Relaxed structures from a DFT study of these cases:
- tricarbonyl(2,3-dimethylbutadiene)ruthenium adsorbed on Si(100)-(2×1), with one NH2 and one H on each dimer, and every NH2 on the same side of the row
- the reaction Si-H* + Ru(dmbd)(CO)3 → Si-Ru(CO)3(dmbd·H)* (Ru(dmbd)(CO)3 = tricarbonyl(2,3-dimethylbutadiene)ruthenium) on Si(100)-(2×1), with one NH2 and one H on each dimer, and every NH2 on the same side of the row
- the reaction Ru(dmbd)(CO)3 → Ru(dmbd)(CO)2* + CO (Ru(dmbd)(CO)3 = tricarbonyl(2,3-dimethylbutadiene)ruthenium) on Si(100)-(2×1), with one NH2 and one H on each dimer, and every NH2 on the same side of the row
- the reaction N-H* + Ru(dmbd)(CO)3 → N-Ru(CO)3(dmbd·H)* (Ru(dmbd)(CO)3 = tricarbonyl(2,3-dimethylbutadiene)ruthenium) on Si(100)-(2×1), with one NH2 and one H on each dimer, and every NH2 on the same side of the row

They can include metastable forms and reference structures, such as a clean host or a free molecule. Learned potentials proposed many of the starting structures, and made any amorphous part.

A slab (C9H38N4O3RuSi56), relaxed in r2SCAN+rVV10 with the first 32 atoms held:
111
Lattice="10.8715 0 0 0 10.8715 0 0 0 32.5" pbc="T T F"
H 0.806 0.806 6.006
H 6.239 0.804 6
H 1.912 1.912 6.006
H 7.35 1.914 6
H 3.524 3.524 6.006
H 8.957 3.522 6
H 4.63 4.63 6.006
H 10.068 4.632 6
H 0.804 6.239 6
H 6.242 6.242 6.006
H 7.348 7.348 6.006
H 1.914 7.35 6
H 3.522 8.957 6
H 8.959 8.959 6.006
H 4.632 10.068 6
H 10.066 10.066 6.006
Si 0 0 6.928
Si 5.436 0 6.928
Si 2.718 2.718 6.928
Si 8.154 2.718 6.928
Si 0 5.436 6.928
Si 5.436 5.436 6.928
Si 2.718 8.154 6.928
Si 8.154 8.154 6.928
Si 4.077 1.359 8.287
Si 9.513 1.359 8.287
Si 1.359 4.077 8.287
Si 6.795 4.077 8.287
Si 4.077 6.795 8.287
Si 9.513 6.795 8.287
Si 1.359 9.513 8.287
Si 6.795 9.513 8.287
Si 8.131 0.023 9.645
Si 5.459 2.692 9.641
Si 10.848 2.742 9.645
Si 8.177 5.417 9.644
Si 2.695 5.459 9.643
Si 0.017 8.132 9.644
Si 5.414 8.177 9.646
Si 2.743 10.85 9.642
Si 1.362 1.359 10.916
Si 4.077 4.071 10.914
Si 6.801 6.799 10.926
Si 9.506 9.51 10.926
Si 6.794 1.359 11.082
Si 9.51 4.081 11.083
Si 1.353 6.793 11.077
Si 4.081 9.518 11.083
Si 2.72 2.716 12.236
Si 5.45 5.417 12.226
Si 0.01 10.864 12.229
Si 8.15 8.159 12.261
Si 8.158 2.713 12.479
Si 0.003 5.433 12.485
Si 2.717 8.151 12.466
Si 5.447 10.869 12.489
Si 9.611 1.295 13.707
Si 4.005 1.429 13.723
Si 1.445 4.01 13.728
Si 6.732 4.146 13.737
Si 4.158 6.715 13.682
Si 9.444 6.865 13.738
Si 1.295 9.58 13.723
Si 6.876 9.454 13.764
Si 2.217 0.499 14.936
Si 4.918 3.23 14.936
Si 7.627 5.968 14.935
Si 10.369 8.665 14.944
Si 0.529 2.22 14.959
Si 3.234 4.963 14.955
Si 5.886 7.672 14.954
Si 8.694 10.404 14.97
H 2.585 0.131 16.338
H 5.274 2.846 16.341
H 8.001 5.605 16.343
H 10.747 8.304 16.349
N 5.225 8.107 16.493
N 8.453 0.093 16.606
N 0.224 2.676 16.612
N 2.919 5.507 16.59
H 2.279 6.292 16.646
H 7.853 0.902 16.706
H 10.683 3.585 16.768
H 4.625 7.416 16.929
H 10.616 1.977 17.168
H 2.56 4.787 17.208
H 5.805 8.566 17.18
H 8.206 10.28 17.309
H 7.343 3.678 17.509
O 10.793 5.668 17.812
H 5.838 5.152 17.866
H 8.699 2.778 18.209
C 7.694 3.156 18.397
H 7.041 2.288 18.551
C 9.967 5.8 18.599
O 7.606 8.619 18.702
C 5.524 5.197 18.908
H 4.748 4.437 19.047
H 5.06 6.167 19.086
C 7.994 7.627 19.138
C 7.671 4.004 19.631
C 6.641 4.958 19.878
Ru 8.601 6.003 19.913
H 9.569 3.304 20.356
C 8.712 3.915 20.617
C 6.76 5.716 21.093
H 6.067 6.541 21.215
C 9.648 6.72 21.348
H 8.465 3.9 21.671
H 7.02 5.219 22.019
O 10.252 7.114 22.236

A slab (C9H38N4O3RuSi56), relaxed in r2SCAN+rVV10 with the first 32 atoms held:
111
Lattice="10.8715 0 0 0 10.8715 0 0 0 32.5" pbc="T T F"
H 0.806 0.806 6.006
H 6.239 0.804 6
H 1.912 1.912 6.006
H 7.35 1.914 6
H 3.524 3.524 6.006
H 8.957 3.522 6
H 4.63 4.63 6.006
H 10.068 4.632 6
H 0.804 6.239 6
H 6.242 6.242 6.006
H 7.348 7.348 6.006
H 1.914 7.35 6
H 3.522 8.957 6
H 8.959 8.959 6.006
H 4.632 10.068 6
H 10.066 10.066 6.006
Si 0 0 6.928
Si 5.436 0 6.928
Si 2.718 2.718 6.928
Si 8.154 2.718 6.928
Si 0 5.436 6.928
Si 5.436 5.436 6.928
Si 2.718 8.154 6.928
Si 8.154 8.154 6.928
Si 4.077 1.359 8.287
Si 9.513 1.359 8.287
Si 1.359 4.077 8.287
Si 6.795 4.077 8.287
Si 4.077 6.795 8.287
Si 9.513 6.795 8.287
Si 1.359 9.513 8.287
Si 6.795 9.513 8.287
Si 8.134 0.023 9.645
Si 5.46 2.698 9.644
Si 10.85 2.739 9.641
Si 8.172 5.414 9.644
Si 2.696 5.463 9.644
Si 0.024 8.135 9.646
Si 5.41 8.176 9.642
Si 2.739 10.845 9.643
Si 1.355 1.352 10.917
Si 4.083 4.087 10.919
Si 6.785 6.793 10.921
Si 9.515 9.516 10.926
Si 6.796 1.357 11.081
Si 9.514 4.076 11.074
Si 1.366 6.804 11.085
Si 4.07 9.504 11.083
Si 2.728 2.71 12.214
Si 8.151 8.149 12.229
Si 5.432 5.442 12.259
Si 0.007 10.868 12.255
Si 8.165 2.712 12.475
Si 0.005 5.437 12.466
Si 2.728 8.148 12.507
Si 5.439 10.855 12.469
Si 9.597 1.297 13.74
Si 4.014 1.427 13.699
Si 1.447 4.005 13.689
Si 6.736 4.14 13.719
Si 9.445 6.867 13.71
Si 6.876 9.439 13.72
Si 4.162 6.727 13.779
Si 1.289 9.582 13.754
Si 2.215 0.534 14.928
Si 4.938 3.214 14.911
Si 7.665 5.931 14.933
Si 10.34 8.661 14.936
Si 0.523 2.254 14.96
Si 3.211 4.912 14.957
Si 5.983 7.66 14.993
Si 8.653 10.388 14.963
H 2.627 0.22 16.329
H 5.302 2.83 16.314
H 8.052 5.559 16.334
H 10.659 8.258 16.335
N 0.257 2.814 16.597
N 2.638 5.272 16.56
N 8.304 10.856 16.609
H 7.883 0.897 16.729
H 10.532 3.628 16.69
N 5.764 8.137 16.66
H 5.067 8.847 16.85
H 2.076 4.527 16.964
H 7.765 10.178 17.138
H 3.328 5.568 17.239
H 10.832 2.117 17.27
H 5.677 7.401 17.349
H 2.161 7.82 17.283
H 2.838 9.456 17.715
H 1.041 6.377 18.02
C 2.162 8.651 17.98
H 10.697 10.729 17.952
H 1.431 0.27 18.586
C 0.94 9.057 18.623
C 0.56 10.502 18.735
C 0.634 6.676 18.979
H 8.903 8.315 19.144
C 0.132 8.01 19.154
O 4.538 6.061 19.365
H 0.107 5.892 19.513
C 3.65 6.719 19.687
H 0.104 10.749 19.693
C 9.717 8.27 19.876
Ru 2.174 7.864 20.029
H 9.717 9.206 20.431
H 9.491 7.456 20.564
C 3.11 9.37 20.746
O 3.668 10.294 21.132
C 1.613 7.244 21.754
O 1.242 6.847 22.762

A slab (C9H38N4O3RuSi56), relaxed in r2SCAN+rVV10 with the first 32 atoms held:
111
Lattice="10.8715 0 0 0 10.8715 0 0 0 32.5" pbc="T T F"
H 0.806 0.806 6.006
H 6.239 0.804 6
H 1.912 1.912 6.006
H 7.35 1.914 6
H 3.524 3.524 6.006
H 8.957 3.522 6
H 4.63 4.63 6.006
H 10.068 4.632 6
H 0.804 6.239 6
H 6.242 6.242 6.006
H 7.348 7.348 6.006
H 1.914 7.35 6
H 3.522 8.957 6
H 8.959 8.959 6.006
H 4.632 10.068 6
H 10.066 10.066 6.006
Si 0 0 6.928
Si 5.436 0 6.928
Si 2.718 2.718 6.928
Si 8.154 2.718 6.928
Si 0 5.436 6.928
Si 5.436 5.436 6.928
Si 2.718 8.154 6.928
Si 8.154 8.154 6.928
Si 4.077 1.359 8.287
Si 9.513 1.359 8.287
Si 1.359 4.077 8.287
Si 6.795 4.077 8.287
Si 4.077 6.795 8.287
Si 9.513 6.795 8.287
Si 1.359 9.513 8.287
Si 6.795 9.513 8.287
Si 8.13 0.023 9.646
Si 5.458 2.693 9.64
Si 10.848 2.743 9.644
Si 8.176 5.417 9.644
Si 2.695 5.459 9.644
Si 0.018 8.132 9.643
Si 5.414 8.177 9.646
Si 2.743 10.85 9.642
Si 1.362 1.36 10.915
Si 4.079 4.074 10.915
Si 6.799 6.8 10.926
Si 9.506 9.507 10.924
Si 6.789 1.357 11.083
Si 9.51 4.08 11.081
Si 1.356 6.798 11.078
Si 4.082 9.519 11.084
Si 2.724 2.715 12.235
Si 5.45 5.42 12.23
Si 0.009 10.862 12.224
Si 8.151 8.156 12.261
Si 8.151 2.715 12.474
Si 0.003 5.435 12.478
Si 2.722 8.154 12.472
Si 5.442 10.869 12.496
Si 9.599 1.289 13.695
Si 4.002 1.433 13.733
Si 1.449 4.016 13.717
Si 6.73 4.146 13.736
Si 4.161 6.718 13.695
Si 9.443 6.859 13.736
Si 1.298 9.588 13.723
Si 6.876 9.451 13.765
Si 2.199 0.518 14.943
Si 0.501 2.238 14.932
Si 4.922 3.231 14.946
Si 7.637 5.953 14.945
Si 10.377 8.66 14.933
Si 3.236 4.961 14.959
Si 5.903 7.664 14.964
Si 8.699 10.391 14.968
H 8.015 5.574 16.346
H 10.75 8.312 16.34
H 2.559 0.154 16.351
H 5.282 2.857 16.35
N 5.273 8.122 16.512
N 8.484 0.026 16.628
N 0.099 2.741 16.558
H 10.616 3.686 16.636
N 2.925 5.496 16.596
H 2.287 6.28 16.676
H 7.836 0.782 16.809
H 10.333 2.118 17.042
H 4.736 7.421 17.008
H 5.841 8.661 17.148
H 2.603 4.773 17.229
H 8.355 10.17 17.319
O 7.684 2.815 18.125
O 0.001 6.034 18.088
H 1.824 2.816 18.575
H 0.643 1.083 18.673
C 8.46 3.282 18.831
C 10.411 5.28 18.822
H 9.938 0.52 19.242
H 2.475 4.16 19.538
C 0.046 0.88 19.559
C 2.063 3.151 19.585
H 2.848 2.501 19.984
H 0.529 0.066 20.109
Ru 9.741 3.988 20.056
C 10.785 2.066 20.465
C 0.872 3.121 20.497
C 8.569 5.1 21.08
H 8.855 1.489 21.215
C 9.654 2.21 21.345
H 1.241 5.069 21.328
C 0.6 4.199 21.407
O 7.889 5.749 21.734
H 9.805 2.515 22.373
H 0.266 3.988 22.416

A slab (C9H38N4O3RuSi56), relaxed in r2SCAN+rVV10 with the first 32 atoms held:
111
Lattice="10.8715 0 0 0 10.8715 0 0 0 32.5" pbc="T T F"
H 0.806 0.806 6.006
H 6.239 0.804 6
H 1.912 1.912 6.006
H 7.35 1.914 6
H 3.524 3.524 6.006
H 8.957 3.522 6
H 4.63 4.63 6.006
H 10.068 4.632 6
H 0.804 6.239 6
H 6.242 6.242 6.006
H 7.348 7.348 6.006
H 1.914 7.35 6
H 3.522 8.957 6
H 8.959 8.959 6.006
H 4.632 10.068 6
H 10.066 10.066 6.006
Si 0 0 6.928
Si 5.436 0 6.928
Si 2.718 2.718 6.928
Si 8.154 2.718 6.928
Si 0 5.436 6.928
Si 5.436 5.436 6.928
Si 2.718 8.154 6.928
Si 8.154 8.154 6.928
Si 4.077 1.359 8.287
Si 9.513 1.359 8.287
Si 1.359 4.077 8.287
Si 6.795 4.077 8.287
Si 4.077 6.795 8.287
Si 9.513 6.795 8.287
Si 1.359 9.513 8.287
Si 6.795 9.513 8.287
Si 8.131 0.024 9.646
Si 5.458 2.693 9.641
Si 10.848 2.742 9.645
Si 8.178 5.416 9.643
Si 2.694 5.459 9.646
Si 0.019 8.13 9.642
Si 5.414 8.176 9.645
Si 2.743 10.851 9.642
Si 1.362 1.361 10.918
Si 4.077 4.073 10.918
Si 6.802 6.799 10.922
Si 9.51 9.509 10.921
Si 6.793 1.361 11.083
Si 9.512 4.081 11.083
Si 1.351 6.793 11.082
Si 4.079 9.516 11.08
Si 2.721 2.716 12.242
Si 5.455 5.42 12.227
Si 0.011 10.86 12.227
Si 8.151 8.16 12.253
Si 8.159 2.718 12.479
Si 10.867 5.435 12.493
Si 2.717 8.151 12.469
Si 5.446 10.863 12.483
Si 9.606 1.289 13.7
Si 4.01 1.424 13.72
Si 1.438 4.007 13.735
Si 6.727 4.143 13.74
Si 4.155 6.709 13.683
Si 9.435 6.872 13.743
Si 1.29 9.576 13.727
Si 6.875 9.448 13.752
Si 2.212 0.503 14.931
Si 4.911 3.229 14.93
Si 0.511 2.22 14.961
Si 3.207 4.971 14.959
Si 7.627 5.961 14.955
Si 5.892 7.655 14.955
Si 10.365 8.665 14.955
Si 8.686 10.401 14.965
H 2.588 0.127 16.332
H 5.287 2.829 16.326
H 8.012 5.596 16.361
H 10.735 8.298 16.359
N 2.714 5.582 16.495
N 8.436 0.096 16.6
N 0.167 2.676 16.604
N 5.267 7.971 16.561
H 4.43 8.544 16.573
H 7.818 0.892 16.696
H 10.642 3.593 16.757
H 3.369 6.167 16.997
H 10.526 1.988 17.142
H 2.165 5.01 17.12
H 5.923 8.346 17.234
H 8.204 10.278 17.302
H 7.492 3.487 17.632
H 5.941 4.934 17.718
O 0.05 5.346 18.393
O 7.753 8.416 18.54
H 8.706 2.592 18.564
C 7.692 2.992 18.582
H 7.007 2.141 18.664
C 5.502 5.088 18.703
H 5.096 6.099 18.734
H 4.666 4.388 18.802
C 9.988 5.56 19.026
C 8.017 7.455 19.12
C 7.502 3.889 19.767
C 6.471 4.872 19.824
Ru 8.436 5.878 20.088
H 9.257 3.188 20.792
C 8.388 3.826 20.897
C 6.438 5.69 21.004
H 5.756 6.532 20.986
C 9.269 6.666 21.622
H 7.989 3.867 21.904
H 6.557 5.24 21.982
O 9.737 7.107 22.568

A slab (C9H38N4O3RuSi56), relaxed in r2SCAN+rVV10 with the first 32 atoms held:
111
Lattice="10.8715 0 0 0 10.8715 0 0 0 32.5" pbc="T T F"
H 0.806 0.806 6.006
H 6.239 0.804 6
H 1.912 1.912 6.006
H 7.35 1.914 6
H 3.524 3.524 6.006
H 8.957 3.522 6
H 4.63 4.63 6.006
H 10.068 4.632 6
H 0.804 6.239 6
H 6.242 6.242 6.006
H 7.348 7.348 6.006
H 1.914 7.35 6
H 3.522 8.957 6
H 8.959 8.959 6.006
H 4.632 10.068 6
H 10.066 10.066 6.006
Si 0 0 6.928
Si 5.436 0 6.928
Si 2.718 2.718 6.928
Si 8.154 2.718 6.928
Si 0 5.436 6.928
Si 5.436 5.436 6.928
Si 2.718 8.154 6.928
Si 8.154 8.154 6.928
Si 4.077 1.359 8.287
Si 9.513 1.359 8.287
Si 1.359 4.077 8.287
Si 6.795 4.077 8.287
Si 4.077 6.795 8.287
Si 9.513 6.795 8.287
Si 1.359 9.513 8.287
Si 6.795 9.513 8.287
Si 8.131 0.025 9.646
Si 5.46 2.694 9.642
Si 10.848 2.741 9.645
Si 8.179 5.411 9.643
Si 2.695 5.458 9.644
Si 0.02 8.133 9.643
Si 5.414 8.177 9.643
Si 2.738 10.852 9.643
Si 1.357 1.361 10.923
Si 4.078 4.073 10.917
Si 6.799 6.794 10.916
Si 9.514 9.516 10.923
Si 6.797 1.365 11.085
Si 9.51 4.073 11.086
Si 1.351 6.792 11.079
Si 4.078 9.518 11.077
Si 0.001 0.002 12.245
Si 2.72 2.718 12.24
Si 5.451 5.421 12.228
Si 8.159 8.15 12.237
Si 5.442 0 12.478
Si 8.16 2.713 12.496
Si 0.002 5.426 12.485
Si 2.719 8.151 12.463
Si 9.604 1.294 13.749
Si 4.009 1.431 13.724
Si 1.45 4.014 13.736
Si 6.728 4.15 13.743
Si 4.162 6.724 13.687
Si 9.438 6.859 13.728
Si 6.889 9.455 13.721
Si 1.295 9.578 13.72
Si 2.218 0.498 14.936
Si 4.921 3.23 14.943
Si 7.624 5.97 14.946
Si 5.912 7.693 14.936
Si 10.372 8.651 14.929
Si 0.535 2.229 14.978
Si 3.248 4.966 14.96
Si 8.685 10.372 14.978
H 2.599 0.119 16.335
H 5.268 2.854 16.349
H 10.746 8.292 16.333
H 8.008 5.619 16.352
N 5.459 8.213 16.541
N 0.258 2.724 16.626
N 2.974 5.496 16.603
H 5.211 9.189 16.635
N 8.405 10.8 16.639
H 10.67 3.617 16.744
H 2.319 6.264 16.696
H 7.926 0.798 16.83
H 4.758 7.643 17
H 10.688 2.042 17.231
H 2.667 4.766 17.237
H 8.049 10.073 17.246
O 7.808 2.852 17.599
O 0.174 6.014 17.961
H 6.087 6.102 18.051
H 7.399 7.712 18.228
C 8.252 3.56 18.388
C 10.233 5.519 18.605
H 5.401 4.676 18.836
C 5.776 5.685 19.007
H 8.89 8.256 19.033
C 7.87 7.9 19.193
H 4.938 6.285 19.375
Ru 8.879 4.774 19.716
H 7.315 8.712 19.674
C 6.88 5.677 20.021
C 7.867 6.705 20.098
C 9.962 3.598 20.774
H 6.389 3.723 20.77
C 7.044 4.572 20.926
H 9.738 7.207 21.031
C 8.91 6.508 21.071
O 10.587 2.909 21.441
H 7.299 4.75 21.963
H 8.664 6.176 22.072

A slab (C9H38N4O3RuSi56), relaxed in r2SCAN+rVV10 with the first 32 atoms held:
111
Lattice="10.8715 0 0 0 10.8715 0 0 0 32.5" pbc="T T F"
H 0.806 0.806 6.006
H 6.239 0.804 6
H 1.912 1.912 6.006
H 7.35 1.914 6
H 3.524 3.524 6.006
H 8.957 3.522 6
H 4.63 4.63 6.006
H 10.068 4.632 6
H 0.804 6.239 6
H 6.242 6.242 6.006
H 7.348 7.348 6.006
H 1.914 7.35 6
H 3.522 8.957 6
H 8.959 8.959 6.006
H 4.632 10.068 6
H 10.066 10.066 6.006
Si 0 0 6.928
Si 5.436 0 6.928
Si 2.718 2.718 6.928
Si 8.154 2.718 6.928
Si 0 5.436 6.928
Si 5.436 5.436 6.928
Si 2.718 8.154 6.928
Si 8.154 8.154 6.928
Si 4.077 1.359 8.287
Si 9.513 1.359 8.287
Si 1.359 4.077 8.287
Si 6.795 4.077 8.287
Si 4.077 6.795 8.287
Si 9.513 6.795 8.287
Si 1.359 9.513 8.287
Si 6.795 9.513 8.287
Si 8.131 0.023 9.646
Si 5.457 2.695 9.643
Si 10.849 2.742 9.645
Si 8.178 5.414 9.641
Si 2.694 5.46 9.645
Si 0.021 8.131 9.643
Si 5.413 8.178 9.644
Si 2.741 10.851 9.642
Si 1.36 1.359 10.92
Si 4.075 4.075 10.919
Si 6.802 6.798 10.916
Si 9.512 9.511 10.922
Si 6.792 1.359 11.083
Si 9.511 4.079 11.082
Si 1.355 6.795 11.082
Si 4.077 9.518 11.081
Si 2.719 2.715 12.242
Si 5.448 5.43 12.223
Si 8.157 8.152 12.246
Si 0.007 10.865 12.236
Si 8.157 2.713 12.48
Si -0.001 5.433 12.485
Si 2.72 8.154 12.474
Si 5.44 10.868 12.487
Si 9.604 1.292 13.719
Si 4.004 1.429 13.733
Si 1.441 4.011 13.729
Si 6.725 4.15 13.723
Si 4.178 6.736 13.696
Si 9.441 6.864 13.738
Si 6.885 9.45 13.737
Si 1.291 9.582 13.731
Si 2.205 0.51 14.947
Si 4.92 3.237 14.934
Si 3.234 4.975 14.934
Si 7.637 5.943 14.947
Si 10.366 8.661 14.948
Si 0.509 2.235 14.973
Si 5.948 7.671 14.97
Si 8.68 10.393 14.972
H 2.584 0.135 16.347
H 5.305 2.872 16.338
H 8.002 5.559 16.347
H 10.749 8.288 16.349
N 2.916 5.555 16.547
N 8.38 0.034 16.614
N 0.152 2.705 16.613
H 2.547 6.496 16.608
N 5.608 8.149 16.612
H 7.841 0.885 16.717
H 10.578 3.605 16.741
H 5.079 9.005 16.729
H 10.527 2.01 17.16
H 2.383 4.956 17.164
H 5.185 7.437 17.196
H 7.995 10.201 17.232
H 3.622 3.403 18.199
O 10.52 5.503 18.179
H 4.778 5.145 18.359
H 1.976 2.882 18.591
O 2.964 8.488 18.608
C 0.505 5.729 18.911
C 2.962 3.093 19.008
C 2.538 7.596 19.195
H 3.352 2.149 19.403
C 5.047 5.285 19.406
H 5.468 6.284 19.529
H 5.837 4.569 19.655
C 2.893 4.089 20.126
Ru 1.892 6.085 20.17
C 3.883 5.093 20.333
H 0.968 3.421 20.811
C 1.794 4.08 21.058
C 3.678 5.965 21.457
H 4.342 6.818 21.533
C 0.827 6.974 21.486
H 1.988 4.157 22.121
O 0.217 7.479 22.312
H 3.375 5.554 22.412

A slab (H28N4Si56), relaxed in r2SCAN+rVV10 with the first 32 atoms held:
88
Lattice="10.8715 0 0 0 10.8715 0 0 0 32.5" pbc="T T F"
H 0.806 0.806 6.006
H 6.239 0.804 6
H 1.912 1.912 6.006
H 7.35 1.914 6
H 3.524 3.524 6.006
H 8.957 3.522 6
H 4.63 4.63 6.006
H 10.068 4.632 6
H 0.804 6.239 6
H 6.242 6.242 6.006
H 7.348 7.348 6.006
H 1.914 7.35 6
H 3.522 8.957 6
H 8.959 8.959 6.006
H 4.632 10.068 6
H 10.066 10.066 6.006
Si 0 0 6.928
Si 5.436 0 6.928
Si 2.718 2.718 6.928
Si 8.154 2.718 6.928
Si 0 5.436 6.928
Si 5.436 5.436 6.928
Si 2.718 8.154 6.928
Si 8.154 8.154 6.928
Si 4.077 1.359 8.287
Si 9.513 1.359 8.287
Si 1.359 4.077 8.287
Si 6.795 4.077 8.287
Si 4.077 6.795 8.287
Si 9.513 6.795 8.287
Si 1.359 9.513 8.287
Si 6.795 9.513 8.287
Si 8.13 0.023 9.645
Si 5.458 2.693 9.641
Si 10.849 2.741 9.644
Si 8.177 5.415 9.644
Si 2.695 5.459 9.643
Si 0.019 8.133 9.644
Si 5.414 8.178 9.645
Si 2.742 10.85 9.643
Si 1.361 1.36 10.919
Si 4.076 4.073 10.915
Si 6.798 6.799 10.921
Si 9.508 9.512 10.925
Si 6.792 1.358 11.083
Si 9.512 4.077 11.082
Si 1.357 6.796 11.078
Si 4.081 9.518 11.083
Si 2.722 2.716 12.24
Si 5.447 5.422 12.226
Si 0.006 10.867 12.235
Si 8.151 8.157 12.253
Si 8.157 2.709 12.478
Si 0.006 5.431 12.478
Si 2.721 8.153 12.472
Si 5.443 10.869 12.492
Si 9.603 1.292 13.72
Si 4.004 1.431 13.732
Si 1.447 4.012 13.728
Si 6.73 4.145 13.726
Si 4.162 6.717 13.695
Si 9.443 6.858 13.725
Si 1.299 9.588 13.726
Si 6.877 9.45 13.756
Si 2.207 0.512 14.949
Si 4.928 3.23 14.939
Si 7.635 5.954 14.932
Si 10.376 8.653 14.929
Si 0.514 2.236 14.966
Si 3.24 4.959 14.961
Si 5.906 7.667 14.956
Si 8.695 10.382 14.973
H 2.578 0.137 16.348
H 5.304 2.855 16.341
H 8.014 5.574 16.332
H 10.745 8.283 16.336
N 5.291 8.135 16.507
N 0.181 2.736 16.604
N 2.943 5.495 16.599
N 8.458 10.868 16.635
H 10.565 3.617 16.702
H 2.368 6.324 16.686
H 7.767 0.712 16.82
H 4.783 7.431 17.027
H 5.855 8.704 17.121
H 10.59 2.043 17.18
H 2.588 4.788 17.233
H 8.391 10.141 17.333

A slab (H28N4Si56), relaxed in r2SCAN+rVV10 with the first 32 atoms held:
88
Lattice="10.8715 0 0 0 10.8715 0 0 0 32.5" pbc="T T F"
H 0.806 0.806 6.006
H 6.239 0.804 6
H 1.912 1.912 6.006
H 7.35 1.914 6
H 3.524 3.524 6.006
H 8.957 3.522 6
H 4.63 4.63 6.006
H 10.068 4.632 6
H 0.804 6.239 6
H 6.242 6.242 6.006
H 7.348 7.348 6.006
H 1.914 7.35 6
H 3.522 8.957 6
H 8.959 8.959 6.006
H 4.632 10.068 6
H 10.066 10.066 6.006
Si 0 0 6.928
Si 5.436 0 6.928
Si 2.718 2.718 6.928
Si 8.154 2.718 6.928
Si 0 5.436 6.928
Si 5.436 5.436 6.928
Si 2.718 8.154 6.928
Si 8.154 8.154 6.928
Si 4.077 1.359 8.287
Si 9.513 1.359 8.287
Si 1.359 4.077 8.287
Si 6.795 4.077 8.287
Si 4.077 6.795 8.287
Si 9.513 6.795 8.287
Si 1.359 9.513 8.287
Si 6.795 9.513 8.287
Si 8.132 0.024 9.645
Si 5.461 2.698 9.644
Si 10.848 2.741 9.644
Si 8.173 5.412 9.642
Si 2.696 5.46 9.645
Si 0.025 8.133 9.644
Si 5.412 8.177 9.644
Si 2.737 10.848 9.642
Si 1.353 1.354 10.92
Si 4.081 4.08 10.921
Si 6.789 6.79 10.92
Si 9.517 9.516 10.92
Si 6.799 1.364 11.083
Si 9.509 4.076 11.079
Si 1.363 6.799 11.083
Si 4.073 9.512 11.079
Si 2.73 2.702 12.224
Si 8.166 8.138 12.224
Si 10.869 0.002 12.253
Si 5.433 5.438 12.253
Si 8.162 2.716 12.489
Si 0.002 5.432 12.47
Si 2.726 8.152 12.489
Si 5.438 10.868 12.47
Si 4.02 1.432 13.725
Si 1.441 3.997 13.69
Si 6.722 4.143 13.731
Si 9.455 6.867 13.725
Si 6.877 9.433 13.69
Si 1.286 9.579 13.731
Si 9.591 1.292 13.755
Si 4.155 6.729 13.754
Si 2.221 0.505 14.93
Si 4.917 3.238 14.94
Si 7.656 5.942 14.931
Si 10.354 8.672 14.94
Si 0.537 2.231 14.963
Si 3.185 4.945 14.954
Si 5.971 7.668 14.963
Si 8.621 10.378 14.954
H 2.587 0.144 16.34
H 5.287 2.863 16.341
H 8.02 5.58 16.341
H 10.722 8.296 16.341
N 2.555 5.4 16.504
N 7.994 10.833 16.506
N 0.29 2.74 16.622
N 5.724 8.187 16.619
H 10.399 3.382 16.796
H 4.985 8.86 16.78
H 1.983 4.705 16.969
H 7.428 10.135 16.975
H 8.589 0.444 17.163
H 3.145 5.884 17.164
H 0.29 2.018 17.329
H 5.679 7.466 17.326
